First-principles data

We ran r²SCAN on perovskite YGaO<sub>3</sub> and found that its hole self-trapping energy is 0.55 eV and its single-particle level of the hole polaron measured from the VBM is 1.81 eV.
When Ca11CdO12 (P4/mmm) is calculated with r²SCAN, the hole self-trapping energy is 0.20 eV and the single-particle level of the hole polaron measured from the VBM is 0.70 eV.
We ran r²SCAN on trigonal Na<sub>3</sub>Li<sub>8</sub>CuAl<sub>12</sub>O<sub>24</sub> (P-3m1) and found that its hole self-trapping energy is 1.29 eV and its single-particle level of the hole polaron measured from the VBM is 2.62 eV.
We ran r2SCAN+rVV10 on triclinic Na<sub>3</sub>ScCl<sub>6</sub> (P1) and found that its hole self-trapping energy is 1.02 eV and its single-particle level of the hole polaron measured from the VBM is 2.74 eV.
When SiOS (Pnma) is calculated with r2SCAN+rVV10, the hole self-trapping energy is 0.26 eV and the single-particle level of the hole polaron measured from the VBM is 0.86 eV.
When triclinic Rb<sub>6</sub>SbTe<sub>5</sub>O<sub>11</sub>F<sub>7</sub> (P-1) is calculated with r2SCAN+rVV10, the hole self-trapping energy is 1.36 eV and the single-particle level of the hole polaron measured from the VBM is 2.85 eV.
We ran r²SCAN on cubic Mg<sub>3</sub>ZnO<sub>4</sub> (Pm-3m) and found that its hole self-trapping energy is 0.10 eV and its single-particle level of the hole polaron measured from the VBM is 1.13 eV.
When B4As2O9 (P3) is calculated with r2SCAN+rVV10, the hole self-trapping energy is 0.70 eV and the single-particle level of the hole polaron measured from the VBM is 1.98 eV.